α-cristobalite SiO2(101) with 4.9 Si-H per nm², recoil ejection of H from the surface, H recoil perpendicular to and away from the surface, outermost site, 1 H–Si surface bond, cell area 1.63 nm², 0 K
functional: r2SCAN
length of its H-Si bond to the surface (before the kick): 1.47 Å
Bader charge of the kicked H (before the kick): -0.65 e
mean Bader charge of the Si bonded to it (before the kick): 3.09 e

Si(111), with one H on each top Si atom, recoil ejection of H from the surface, kick along the outward normal to the H atom, which has 1 H-Si bond to the surface and is outermost, 1.15 nm² cell at 0 K
functional: r2SCAN
length of its H-Si bond to the surface (before the kick): 1.50 Å
Bader charge of the kicked H (before the kick): -0.61 e